Calculated properties

Crystal, Case, Method, Remark, Maximum Gibbs energy rise from the reactants or any minimum to a later transition state at 25 °C [kJ/mol], log10 of the Eyring rate constant per bond (s⁻¹) at 25 °C and 1 M etchant
Ge-Si bond breaking by HF(aq) in SiGe modeled as a GeH₃-SiH₃ cluster, "extra explicit H2O: 3, etchant: 1 mol/L, pathway: direct, no adduct", DLPNO-CCSD(T)/CBS//B3LYP-D4 plus ωB97M-V/SMD solvation, this method missed its lab check; ωB97M-V's barriers for Ge and SiGe are far above those from measured etch rates, 186.8, -19.9
the aqueous cleavage of the Si-F bond of Si(OSiH3)2(OH)-F (a cluster model of fluorinated SiO2) by OH⁻, "3 further explicit waters, etchant at 1 mol/L, associative path", r2SCAN-D4/SMD//B3LYP-D4, this method missed its lab check, 57.0, 2.8
aqueous-phase scission of the gallium–nitrogen bond in Ga(OH)₂(H₂O)-NHGa(OH)₂(H₂O) (a molecular model for GaN) by the F⁻ ion, "explicit solvation by 3 further H2O, 1 mol dm⁻³ etchant, mechanism in which the metal first coordinates the new ligand", PBE0-D3(BJ)/SMD//B3LYP-D4, "this method missed its lab check; the metal has fewer neighbors than in many solids, so may react far more easily than its film; the metal may hold too few waters; ωB97M-V's barriers on metals are below measured ones; forms with a further bridge, which can be much lower, were left out", 54.1, 3.3
"SiF₂-Si + HF₂⁻ reaction in water (Si–Si cleavage, (100)-like edge of the H-capped Si10 cage)", "1 M etchant, 3 more waters treated explicitly, associative channel", PBE0-D3(BJ)/SMD//B3LYP-D4, "this method missed its lab check; rough, as its top isn't a saddle", 53.2, 3.5